Calculated properties

Q: What does GW (G0W0@PBEsol) give for SnGeSeTe (Pm) (+5.4% shear strain between [100] and [010])?
A: The calculated smallest direct gap is 0.836 eV.

Task: estimate the SevenNet-l3i5 (machine-learned potential) result for Pt2Cu3Al3 (P-6m2) (remark: without LO-TO splitting).
Answer: highest zone-center phonon frequency 364 cm⁻¹

Q: What does revPBE+D3(BJ) give for NaInSe2 (R-3m)?
A: The lowest optical phonon at the zone centre (negative if imaginary) is 102.2 cm⁻¹.

Task: estimate the DFT-LDA result for TlInClBr (P4mm).
Answer: formation energy -0.97 eV per atom

Task: estimate the r2SCAN meta-GGA result for SrPtSb (P-6m2) (+1.5% isotropic strain within the (0001) plane) (remark: doubtful).
Answer: energy relative to the unstrained cell 7.555 meV/atom

Q: What does DFT (PBEsol) give for Pb2NbSnO6 (P4mm)?
A: The density is 8.275 g/cm³, the mean distance to the nearest neighbour is 2.097 Å, the lattice constant a is 4.029 Å, the lattice constant c is 8.925 Å and the mean distance from the Nb site to its 6 nearest neighbours is 2.031 Å.

Task: estimate the MACE-MPA-0 (machine-learned potential) result for Ga2Al3BAs6 (P3m1).
Answer: volume 22.1 Å³ per atom

Task: estimate the r2SCAN+D3(BJ) result for Ga4As3P (Cm) (-3% isotropic strain within the (001) plane).
Answer: volume 21.1 Å³ per atom